| Formula | Symmetry | System | Method | Remark | ¹¹⁵In hyperfine A-tensor eigenvalue with the smallest absolute value [MHz] | ¹¹⁵In A-tensor principal component (middle in magnitude) [MHz] | Largest-magnitude principal value of the ¹¹⁵In hyperfine tensor [MHz] |
|---|---|---|---|---|---|---|---|
| c-indium sesquioxide | - | N–N defect pair (N_{O}–N_{O}), charge +2, spin 1, about C2 symmetry, nucleus: In with 6 O at 2.12 to 2.23 Å, 4.83 Å from the atom with the most spin, mean of 2 alike | HSE06 | the isotropic part lacks core polarization | 5.02 | 5.12 | 6.64 |
| InGaZnO4 | P2/m | Mg on Zn's site next to W on In's site, Ga and Zn ordered in rows, charge +1, spin 1, on the In site with 6 O at a mean 2.19 Å, about C1 symmetry, nucleus: In with 6 O at 2.15 to 2.23 Å, 3.32 Å from the atom with the most spin | HSE06 | sensitive to the k-mesh; the isotropic part lacks core polarization | 236 | 237 | 245 |